DFT results

Nb5MoC3B3 (P3m1), at 5 GPa; DFT-PBE; density of states within about 0.4 eV of the Fermi level 0.431 states/eV per atom
cementite-type tricobalt carbide, uniaxial [100] strain of -1.2%; DFT-PBEsol; density of states within about 0.4 eV of the Fermi level 1.111 states/eV per atom; spin polarisation near the Fermi level -47.85 %; largest spin moment on one atom 0.987 μB; energy relative to the unstrained cell 1.342 meV/atom; uniaxial stress, positive in tension -4.048 GPa
MnFeCoNi9 (Amm2); DFT-r2SCAN; density of states within about 0.4 eV of the Fermi level 0.729 states/eV per atom; spin polarisation near the Fermi level -60.67 %; largest spin moment on one atom 3.607 μB
ScB7P8 (Pmm2, orthorhombic); DFT (LDA); density of states within about 0.4 eV of the Fermi level 0.170 states/eV per atom
GeGa2Sb2Te7 (P3m1, trigonal); rVV10; density of states within about 0.4 eV of the Fermi level 0.438 states/eV per atom
Ti3ReS7Te (P3m1, trigonal), in the unit cell of Mo3ReS7Te; DFT-PBEsol; density of states within about 0.4 eV of the Fermi level 0.462 states/eV per atom
NbTi3Si8 (Pmm2), +2% uniaxial strain along [100], other dimensions held; rSCAN (remark: doubtful: the average over energy may be far from the value at the Fermi level itself, and can even change the other way); density of states within about 0.4 eV of the Fermi level 0.313 states/eV per atom
Ti3TaNb2C6 (P2/m, monoclinic), +1.5% [100]/[001] shear strain; DFT-PBEsol; density of states within about 0.4 eV of the Fermi level 0.297 states/eV per atom; energy relative to the unstrained cell 1.670 meV/atom; shear stress 3.425 GPa
Zr2CN (R-3m, rhombohedral); LAK; density of states within about 0.4 eV of the Fermi level 0.239 states/eV per atom
Mn5Si3 (P6_3/mcm, hexagonal), uniaxial [11-20] strain of +2%; DFT-PBE; density of states within about 0.4 eV of the Fermi level 1.160 states/eV per atom
beta-Ta (P42/mnm), +1% biaxial strain in the (001) plane, other dimensions held; DFT-PBE; density of states within about 0.4 eV of the Fermi level 0.888 states/eV per atom; energy relative to the unstrained cell 4.805 meV/atom; mean in-plane stress, positive in tension 4.147 GPa
MoB2 (P63/mmc), +0.75% uniaxial strain along [1-100]; DFT-r2SCAN; density of states within about 0.4 eV of the Fermi level 0.271 states/eV per atom; energy relative to the unstrained cell 0.857 meV/atom; uniaxial stress, positive in tension 4.005 GPa
Y3ScGa2N6 (Pmmm, orthorhombic), in the unit cell of Y3ScIn2N6; DFT-r2SCAN; density of states within about 0.4 eV of the Fermi level 0.079 states/eV per atom
Ni8GeSi7 (Pm), +1.5% biaxial strain in the (100) plane; DFT-r2SCAN; density of states within about 0.4 eV of the Fermi level 0.285 states/eV per atom; energy relative to the unstrained cell 4.104 meV/atom; mean in-plane stress, positive in tension 3.087 GPa
Zr3CN2 (P-3m1); DFT (LDA); density of states within about 0.4 eV of the Fermi level 0.300 states/eV per atom
Ti2Nb3VN6 (Cm, monoclinic), -1% isotropic strain within the (001) plane; DFT-r2SCAN; density of states within about 0.4 eV of the Fermi level 0.434 states/eV per atom
RuCo2Ni2Si10 (R3m, rhombohedral), at a pressure of 4.5 GPa; DFT (LDA); density of states within about 0.4 eV of the Fermi level 0.276 states/eV per atom
CrTiNbN3 (P3m1, trigonal); DFT-PBE (remark: doubtful); density of states within about 0.4 eV of the Fermi level 0.418 states/eV per atom
La3Ti2RuO9 (P4/mmm, tetragonal), at a pressure of 16 GPa; DFT-r2SCAN; density of states within about 0.4 eV of the Fermi level 0.313 states/eV per atom
Fe2PtPd9 (P4/mmm, tetragonal); WC; density of states within about 0.4 eV of the Fermi level 1.025 states/eV per atom; spin polarisation near the Fermi level -24.57 %; largest spin moment on one atom 3.192 μB
Ti7NiSi8 (Pm, monoclinic), -2.25% isotropic strain within the (001) plane; BLYP; density of states within about 0.4 eV of the Fermi level 0.537 states/eV per atom
LiNiP2O7 (C2, monoclinic), biaxially strained by +1.6% in the (100) plane, cell otherwise fixed; DFT-PBEsol; density of states within about 0.4 eV of the Fermi level 0.311 states/eV per atom; spin polarisation near the Fermi level 28.15 %; largest spin moment on one atom 0.850 μB; energy relative to the unstrained cell 4.649 meV/atom; mean in-plane stress, positive in tension 4.416 GPa
niobium(IV) telluride (Pa-3, cubic); DFT-r2SCAN; density of states within about 0.4 eV of the Fermi level 1.177 states/eV per atom
Ru2TiAl3 (Pmmm); DFT (LDA); density of states within about 0.4 eV of the Fermi level 0.555 states/eV per atom
Hf4Al3C6 (P6_3/mmc, hexagonal); revTPSS; density of states within about 0.4 eV of the Fermi level 0.082 states/eV per atom
Sb5AlP6 (Pm, monoclinic); DFT-PBE; density of states within about 0.4 eV of the Fermi level 0.192 states/eV per atom
Ta3NbV2N6 (P321), +1.6% biaxial strain in the (0001) plane; DFT-PBE; density of states within about 0.4 eV of the Fermi level 0.233 states/eV per atom; energy relative to the unstrained cell 10.52 meV/atom; mean in-plane stress, positive in tension 9.867 GPa
CoNiGeSi (Pm, monoclinic); DFT (LDA); density of states within about 0.4 eV of the Fermi level 0.369 states/eV per atom
hexagonal NaW3O9 (P6/mmm, hexagonal); DFT (LDA); density of states within about 0.4 eV of the Fermi level 0.143 states/eV per atom
ordered PdTe0.5Se1.5 (P2_1, monoclinic), uniaxial [001] strain of +1%; DFT-PBEsol; density of states within about 0.4 eV of the Fermi level 0.562 states/eV per atom; energy relative to the unstrained cell 0.326 meV/atom; uniaxial stress, positive in tension 0.535 GPa
molybdenum monocarbide (P6_3/mmc, hexagonal); AM05; density of states within about 0.4 eV of the Fermi level 0.370 states/eV per atom
W3VSe4Te4 (P3m1, trigonal); PW91; density of states within about 0.4 eV of the Fermi level 0.191 states/eV per atom; spin polarisation near the Fermi level -22.22 %; largest spin moment on one atom 0.792 μB